First-principles data

interstitial H near the SiO2/Al0.25Ga0.75N interfaces on both polar faces, 3.6 Å into the amorphous SiO2 from interface 1, the metal face, (0001), of Al0.25Ga0.75N against SiO2, bonded to 1 O at charge +1, bonded to 1 Si at charge -1
functional: r2SCAN
remark: one site in one model; a metastable level in HSE06; the defect moves or rebonds away from this site; not converged with the cell's size; the same calculation in HSE06 missed its lab check
(0/-1) charge transition level above the VBM of Al0.25Ga0.75N: 0.86 eV